First-principles data

ordered Zr2AlSb0.5P0.5 (space group Pm) by GGA-PBE => density of electronic states g(E) within roughly 0.2 eV on either side of the Fermi level 0.336 states/eV per atom
ordered Si0.5Ge0.5 (space group P63/mmc) by GGA-PBEsol => density of electronic states g(E) within roughly 0.2 eV on either side of the Fermi level 0.366 states/eV per atom, ⟨vF⟩ 11.02 10⁵ m/s, GH 28.65 GPa, VRH Young's modulus 77.04 GPa, E − E(I-4m2) 258.1 meV per atom, ν_VRH 0.344
TaW2Mo2 (space group C2/m), +1.6% biaxial strain in the (001) plane by LDA => density of electronic states g(E) within roughly 0.2 eV on either side of the Fermi level 0.451 states/eV per atom
La2MoSbSe2 (space group P-4m2), at 3 GPa by GGA-PBE => density of electronic states g(E) within roughly 0.2 eV on either side of the Fermi level 0.770 states/eV per atom
MoNbSe4 (space group Cm), uniaxial strain ∥ [100]: -1.5% by GFN1-xTB (tight binding) => density of electronic states g(E) within roughly 0.2 eV on either side of the Fermi level 0.737 states/eV per atom, strain energy Es 1.771 meV per atom, uniaxial stress (tension positive) -1.827 GPa
ZnSiN2 (space group P-6m2) by PBEsol+D3(BJ) => density of electronic states g(E) within roughly 0.2 eV on either side of the Fermi level 0.260 states/eV per atom, ⟨vF⟩ 5.330 10⁵ m/s
ordered Ta0.25Nb0.75N (space group P-6m2), uniaxial strain ∥ [0001]: +1.5% by PW91 (remark: doubtful) => density of electronic states g(E) within roughly 0.2 eV on either side of the Fermi level 0.081 states/eV per atom
ordered In0.5Ga0.5Bi (space group R3m), biaxial ε∥ = +0.8%, (0001) plane by LDA => density of electronic states g(E) within roughly 0.2 eV on either side of the Fermi level 0.125 states/eV per atom, strain energy Es 0.976 meV per atom, avg. in-plane stress (+ = tension) 0.608 GPa
AlNi (space group P-6m2), in the AgAl lattice by r²SCAN => density of electronic states g(E) within roughly 0.2 eV on either side of the Fermi level 0.623 states/eV per atom, ⟨vF⟩ 4.419 10⁵ m/s, maximum atom-resolved spin moment 0.000 μB
Sr2NiVO6 (space group P4/mmm) by GGA-PBEsol (remark: doubtful) => density of electronic states g(E) within roughly 0.2 eV on either side of the Fermi level 0.224 states/eV per atom
Sc (space group R-3m) by LDA => density of electronic states g(E) within roughly 0.2 eV on either side of the Fermi level 1.706 states/eV per atom, ⟨vF⟩ 2.188 10⁵ m/s
Ru2WZr3Si3 (space group Amm2), biaxial ε∥ = +1.5%, (100) plane by GGA-PBE => density of electronic states g(E) within roughly 0.2 eV on either side of the Fermi level 0.366 states/eV per atom, strain energy Es 6.557 meV per atom, avg. in-plane stress (+ = tension) 4.264 GPa